Calculated properties

Calculations on Sc4Si3GeO14 (P1) with DFT (PBEsol) yield a harmonic mean of the directional hole effective masses of 1.829 mₑ and an E_mix (ref. Sc2Si2O7 and Sc2Ge2O7, both P21/c) of 3.849 meV/atom.
With r²SCAN+D3(BJ), we obtain for a 2D sheet of indium sulfide (In2S3) (Pbam) (2 layers) a harmonic mean of the directional hole effective masses of 0.582 mₑ.
Calculations on LaAuS2 (C2/m) with PBEsol+D3(BJ) (remark: doubtful) yield a harmonic mean of the directional hole effective masses of 0.752 mₑ.
With r²SCAN+rVV10, we obtain for V2CdCl6 (C2/m) (remark: not the ground state; doubtful) a harmonic mean of the directional hole effective masses of 5.380 mₑ.
With DFT (r2SCAN), we obtain for SrMg4O5 (C2/m) a harmonic mean of the directional hole effective masses of 0.988 mₑ.
Calculations on InAlTe3 (Cmc21) with r²SCAN+D3(BJ) (remark: doubtful) yield a harmonic mean of the directional hole effective masses of 0.724 mₑ.
With DFT (PBEsol), we obtain for CsRbCa2As2 (P4mm) a harmonic mean of the directional hole effective masses of 0.793 mₑ and an optical transition energy (median) of 3.663 eV.
Calculations on HfCrFeAl (F-43m) with DFT (r2SCAN) yield a harmonic mean of the directional hole effective masses of 0.502 mₑ, a modulus of rigidity (Hill average) of 101.6 GPa, a Hill Young's modulus EH of 243.3 GPa, a single-crystal elastic constant C11 of 243.0 GPa, a single-crystal elastic constant C12 of 79.09 GPa and a single-crystal elastic constant C44 of 117.3 GPa.
With rVV10, we obtain for PbMn2I6 (C2/m) (remark: doubtful) a harmonic mean of the directional hole effective masses of 0.965 mₑ.
Calculations on Pb6Se5S (P-62m) with hybrid DFT (HSE06) (remark: doubtful: the gap is so narrow that the bands may be inverted) yield a harmonic mean of the directional hole effective masses of 0.062 mₑ.
Calculations on KBaHgSb (F-43m) with DFT (r2SCAN) yield a harmonic mean of the directional hole effective masses of 0.415 mₑ.
Calculations on BaCaB4F16 (C2/m) with rev-vdW-DF2 (remark: doubtful) yield a harmonic mean of the directional hole effective masses of 5.794 mₑ.